DFT results

| formula | space group | system | functional | result |
|---|---|---|---|---|
| Ag2HgSnS2Te2 | Fmm2 | - | PET-OMAD-S (machine-learned potential) | ΔHf -0.1 eV/atom |
| Ge5Si | I-4m2 | +0.8% (001) biaxial strain | hybrid DFT (HSE06) | calculated band gap 0.9 eV |
| Mg3STe2 | Imm2 | - | BEEF-vdW | lowest optical-branch frequency at the BZ center (negative for an imaginary mode) 68.83 cm-1 |
| Pd2CuSn4 | R-3m | P = 2 GPa | DFT (LDA) | D(E) averaged from about 0.2 eV below to about 0.2 eV above EF 0.365 states/eV per atom |
| MgPd5 | Cmmm | - | AM05 | calculated band gap 0.0 eV |
| LiCa2AgBr6 | R3 | - | hybrid DFT (HSE06) | calculated band gap 4.6 eV |
| LiBaGaSb2 | I-4m2 | - | SOGGA11 | ΔHf -0.8 eV/atom |
| AcAgOS | P4/nmm | - | hybrid DFT (HSE06) | crystal density 7.924 g/cm^3; average distance from each atom to its closest neighbor 2.567 angstrom; unit-cell parameter a 4.176 angstrom; cell parameter along the c axis 9.203 angstrom; average distance from the S site to its 4 nearest neighbors 2.680 angstrom |